DFT results

According to DFT (PBEsol), a neutral cerium-site vacancy in intermetallic CeAgCd2 (space group Fm-3m) (32-atom host supercell) has a density of states within about 0.4 eV of the Fermi level of 2.290 states/eV per atom, a spin polarisation near the Fermi level of 54.39 %, a net spin moment of the cell of 5.214 μB and a largest spin moment on one atom of 0.714 μB.

According to r2SCAN meta-GGA, a nitrogen substitutional on oxygen (site 1 of 3) in gallium aluminum oxide (Ga2Al3O8) (space group C2/m) (1-in-16 replacement) has a density of states within about 0.4 eV of the Fermi level of 0.451 states/eV per atom.

At the TPSS level, orthorhombic MoGe2 shows a density of states within about 0.4 eV of the Fermi level of 0.158 states/eV per atom.

According to optB88-vdW, Cu substituting for Mg in AlB2-type MgB2 (space group P6/mmm) (12.5% Cu) has a density of states within about 0.4 eV of the Fermi level of 0.218 states/eV per atom.

At the HISS level, a tin substitutional on nickel in intermetallic Ti2Ni (space group Fd-3m) (1-in-8 replacement) shows a density of states within about 0.4 eV of the Fermi level of 0.416 states/eV per atom.

According to r2SCAN meta-GGA, a neutral gallium-on-magnesium antisite in intermetallic MgGa5 (space group R32) (24-atom host supercell) has a density of states within about 0.4 eV of the Fermi level of 0.347 states/eV per atom.

According to r2SCAN meta-GGA, an iron substitutional on tin in intermetallic Mn2CoSn (space group F-43m) (doped with 25% iron) (remark: doubtful: the run may have ended in a false, metastable or unconverged electronic or spin state) has a density of states within about 0.4 eV of the Fermi level of 0.433 states/eV per atom, a spin polarisation near the Fermi level of -23.87 %, a net spin moment of the cell of 39.9 μB and a largest spin moment on one atom of 4.060 μB.

At the DFT-LDA level, an osmium substitutional on iron in iron silicide (FeSi) (space group Pm-3m) (doped with 12.5% osmium) shows a density of states within about 0.4 eV of the Fermi level of 0.444 states/eV per atom.

According to DFT (PBEsol), Cd substituting for Ga in LaYPd5Ga2 (space group P4/mmm) (1 in 8) has a density of states within about 0.4 eV of the Fermi level of 0.514 states/eV per atom.

According to r2SCAN meta-GGA, I substituting for Te in Sn3Te (space group P4/mmm) (1 in 8) has a density of states within about 0.4 eV of the Fermi level of 0.437 states/eV per atom.

According to GAM, a tantalum substitutional on vanadium (site 2 of 2) in intermetallic V4MnIr5 (space group P4/mmm) (doped with 12.5% tantalum) has a density of states within about 0.4 eV of the Fermi level of 1.059 states/eV per atom and a spin polarisation near the Fermi level of 3.82 %.

At the DFT-LDA level, a neutral yttrium-site vacancy in YMo2Si2C (space group P4/mmm) (48-atom host supercell) shows a density of states within about 0.4 eV of the Fermi level of 0.534 states/eV per atom.

According to r2SCAN meta-GGA, a neutral copper-on-tin antisite (site 2 of 3) in intermetallic Ni3Au2CuSn6 (space group P-3m1) (36-atom host supercell) has a density of states within about 0.4 eV of the Fermi level of 0.438 states/eV per atom.

At the r2SCAN+rVV10 level, V2Pt3Se5Te5 (space group P1) shows a density of states within about 0.4 eV of the Fermi level of 0.383 states/eV per atom, a spin polarisation near the Fermi level of 44.24 % and a largest spin moment on one atom of 1.500 μB.

According to r2SCAN meta-GGA, scandium cobalt nickel germanide (ScCoNiGe2) (space group I-4m2) has a density of states within about 0.4 eV of the Fermi level of 0.472 states/eV per atom, a spin polarisation near the Fermi level of 8.26 % and a largest spin moment on one atom of 1.104 μB.

According to r2SCAN meta-GGA, iridium rhodium germanide (IrRhGe4) (space group I41/amd) has a density of states within about 0.4 eV of the Fermi level of 0.390 states/eV per atom.

At the DFT (PBEsol) level, MgRh5Zn4 (space group P4/mmm) (remark: doubtful: the average over energy may be far from the value at the Fermi level itself, and can even change the other way) shows a density of states within about 0.4 eV of the Fermi level of 0.863 states/eV per atom.

At the DFT (PBEsol) level, Bi substituting for Zr (site 3 of 7) in Zr7TaC4N4 (space group Pm) (1 in 21) shows a density of states within about 0.4 eV of the Fermi level of 0.313 states/eV per atom.

At the r2SCAN meta-GGA level, Zr substituting for Cu in SrCuO2 (space group Cmcm) (1 in 8) shows a density of states within about 0.4 eV of the Fermi level of 0.290 states/eV per atom.

At the r2SCAN meta-GGA level, an yttrium substitutional on titanium (8-fold site) in Mn5Si3-type Ti5Si3 (1-in-20 replacement) shows a density of states within about 0.4 eV of the Fermi level of 0.671 states/eV per atom.

At the DFT (PBEsol) level, a tungsten substitutional on titanium (site 3 of 3) in titanium boride (Ti5B6) (space group Cmmm) (1-in-20 replacement) (remark: doubtful: the average over energy may be far from the value at the Fermi level itself, and can even change the other way) shows a density of states within about 0.4 eV of the Fermi level of 0.434 states/eV per atom.

At the r2SCAN meta-GGA level, manganese iron gallium nitride (Mn2FeGaN) (space group P4/mmm) shows a density of states within about 0.4 eV of the Fermi level of 0.777 states/eV per atom, a spin polarisation near the Fermi level of -24.26 % and a largest spin moment on one atom of 2.730 μB.

At the r2SCAN meta-GGA level, Sc3ZrGe2C2 (space group P3m1) shows a density of states within about 0.4 eV of the Fermi level of 0.260 states/eV per atom.

At the LDA (VWN) level, a zinc substitutional on nickel (site 1 of 2) in intermetallic Pt5Ni3 (space group P4/mmm) (doped with 16.7% zinc) shows a density of states within about 0.4 eV of the Fermi level of 1.399 states/eV per atom, a spin polarisation near the Fermi level of -17.64 % and a largest spin moment on one atom of 0.586 μB.

At the HSE06 hybrid DFT level, an iridium substitutional on cobalt in L21 Co2FeAl (1-in-16 replacement) shows a density of states within about 0.4 eV of the Fermi level of 0.375 states/eV per atom, a spin polarisation near the Fermi level of -29.24 %, a net spin moment of the cell of 40.86 μB and a largest spin moment on one atom of 3.224 μB.

At the HSE06 hybrid DFT level, intermetallic Nb2Pd9Zn (space group P4/mmm) (remark: doubtful: the average over energy may be far from the value at the Fermi level itself, and can even change the other way) shows a density of states within about 0.4 eV of the Fermi level of 0.385 states/eV per atom.

According to r2SCAN meta-GGA, Cs2ZnCl4F (space group P4/mmm) has a density of states within about 0.4 eV of the Fermi level of 1.594 states/eV per atom.

According to v2-sregTM, Hf3Ir5B2 (space group P4/mbm) has a density of states within about 0.4 eV of the Fermi level of 0.309 states/eV per atom.

According to HSE06 hybrid DFT, a neutral yttrium-site vacancy in yttrium iron carbide (YFeC) (space group P42/mmc) (24-atom host supercell) has a density of states within about 0.4 eV of the Fermi level of 0.332 states/eV per atom, a spin polarisation near the Fermi level of -10.44 %, a net spin moment of the cell of 20.57 μB and a largest spin moment on one atom of 2.907 μB.

At the r2SCAN meta-GGA level, a neutral molybdenum-site vacancy (next to 2 S and 4 Se) in Mo3ReS6Se2 (space group Pmm2) (24-atom host supercell) shows a density of states within about 0.4 eV of the Fermi level of 0.545 states/eV per atom.

At the r2SCAN meta-GGA level, the neutral hydrogen interstitial in intermetallic TaNb2Mn3 (space group P4/mmm) (24-atom host supercell) shows a density of states within about 0.4 eV of the Fermi level of 0.349 states/eV per atom.

According to HSE06 hybrid DFT, In substituting for Sc (6-fold site) in Sc7Cl12 (space group R-3) (1 in 14) has a density of states within about 0.4 eV of the Fermi level of 0.169 states/eV per atom.